Calculated properties

- rhombohedral SrBi2ZrO6 [R3], under 8 GPa pressure: DFT (PBEsol) total (electronic + ionic) dielectric constant 27.9
- rhombohedral Al2PAs [R-3m]: GFN1-xTB (tight binding) atomic volume 23.0 Å³ per atom
- hexagonal Au5Cd [P-62m]: HSE06 hybrid DFT DOS within ~0.2 eV of E_F 0.231 states/eV per atom
- orthorhombic TiNiGe [Pnma], (001) biaxial strain, ε_∥ = +1.5%, ε_⊥ = 0: rev-vdW-DF2 strain energy 6.440 meV per atom, average in-plane stress (σ_xx + σ_yy)/2 (tensile > 0) 4.857 GPa
- MnSnF6 [Fm-3m]: DFT (PBEsol) (remark: not the ground state; doubtful: two programs disagree under PBEsol; without LO-TO splitting) maximum zone-center phonon frequency (no LO-TO splitting) 550 cm^-1
- rhombohedral Ba2Ni2In [R-3m]: r2SCAN meta-GGA (remark: without LO-TO splitting) maximum zone-center phonon frequency (no LO-TO splitting) 210 cm^-1
- rhombohedral La2Rh3Ge [R-3m], biaxial ε_∥ = -4.5%, (0001) plane: r2SCAN meta-GGA DOS within ~0.2 eV of E_F 0.549 states/eV per atom, strain energy 51.94 meV per atom, average in-plane stress (σ_xx + σ_yy)/2 (tensile > 0) -10.30 GPa
- trigonal MgHgS2 [P3m1], +2.25% uniaxial strain parallel to [1-100]: HSE06 hybrid DFT mean transverse strain ε_trans -0.796 %